Task: estimate the r2SCAN result for the δ-TaNi3 (0 0 1) surface (no spin).
Answer: work function 4.9 eV

Task: estimate the r2SCAN result for the Sc6ZnTe2 (10-10) surface (P-62m) (remark: on (10−10), next to Sc).
Answer: energy of H2's fragments side by side in r2SCAN -2.44 eV

Q: What does HSE06 give for AgZnInTe3 (Cm)?
A: The calculated band gap is 1.0 eV.

Q: What does r2SCAN+rVV10, with faces that a learned potential relaxed and DFT didn't give for Ba2ZnSb2 (Ibam)?
A: The formation energy of a 5 nm particle, from slabs that a learned potential relaxed and DFT didn't is -0.917 eV per atom.

Task: estimate the r2SCAN result for lithium at an interstitial site (Li(i)) in HfNb5C4 (C2/m).
Answer: binding energy of one added Li atom -2.56 eV, voltage for one added Li atom -2.56 V, volume that one added Li atom takes up 8.9 Å³ and change of the cell's net moment with one Li atom added 0.00 μB

Task: estimate the r2SCAN result for the ScIrIn5 (1 1 3) surface (P4/mmm).
Answer: surface energy 0.8 J/m2

Q: What does r2SCAN give for MgPd2Ag (I4/mmm)?
A: The volume is 16 Å³/atom.

Q: What does r2SCAN give for CaAl4 (I4/mmm)?
A: The formation energy is -0.2 eV/atom.